Calculated properties

Hf4Zn5GaAl6 (Cm), close pair
functional: r2SCAN
remark: doubtful
pair binding energy (negative = bound): 0.048 eV

LaCu2F6 (C2/m), (110) surface, 3.7 Å film
functional: r²SCAN+D4
maximum site-projected spin moment: 0.428 μ_B

monoclinic ordered Ca2Sn0.5Ge0.5Te3 (No. 12)
functional: revTPSS
harmonic average of the effective mass of holes over crystal directions: 0.327 m_0

Ba5CaMg4 (P4/mmm), (101) surface, 16.7 Å film
functional: r2SCAN
vacuum work function: 2.68 eV

rhombohedral Cu2 Ge2 Mg2 Y1 (No. 166), As replacing Ge, substituted fraction x = 1/14
functional: LDA
remark: doubtful: it includes the strain energy of another functional's geometry
substitutional energy: 0.01 eV

trigonal Al3 Cu2 Rh1 (No. 164), (11-20) surface plane, 4.2-Å-thick slab
functional: PBEsol
vacuum work function: 4.79 eV

cubic Bi4 O12 Si3 (No. 220)
functional: rSCAN
remark: doubtful: it includes the strain energy of another functional's geometry
heat of formation: -2.24 eV per atom

δ-LiAlO2
functional: MACE-MPA-0 (machine-learned potential)
heat of formation: -2.81 eV per atom
observed: LiAlO2 (phase not stated): formation enthalpy = -284.5 kcal/mol

tetragonal Ni2 Si2 Sr1 (No. 139), (101) surface plane, 3.7-Å-thick slab
functional: HSE06
remark: doubtful
mean density of states in a window of roughly ±0.2 eV centred on E_F: 0.473 states/eV per atom

tetragonal Al2 Co3 Ni1 (No. 123)
functional: PET-OMat-S (machine-learned potential)
bulk modulus B_0: 174 GPa

orthorhombic Cu5 Pd3 (No. 65)
functional: rSCAN
remark: doubtful: it includes the strain energy of another functional's geometry
heat of formation: -0.11 eV per atom

monoclinic La1 Pd1 (No. 11)
functional: r2SCAN
mean density of states in a window of roughly ±0.4 eV centred on E_F: 0.747 states/eV per atom

orthorhombic PdGe
functional: SG4
mean density of states in a window of roughly ±0.4 eV centred on E_F: 0.290 states/eV per atom

hexagonal Hf1 N3 Zr2 (No. 187), neutral vacancy on the N sublattice (site 3 of 3), periodic cell with 48 atoms
functional: mBEEF
mean density of states in a window of roughly ±0.4 eV centred on E_F: 0.272 states/eV per atom

rhombohedral Cr1 N4 Ti3 (No. 166), (11-20) surface plane, 5.9-Å-thick slab
functional: r2SCAN
magnetic moment per atom: 0.37 Bohr magnetons per atom

hexagonal ordered Ba0.5Sr0.5NiO3 (No. 187)
functional: LDA+U
conduction-band effective mass: 1.30 m_0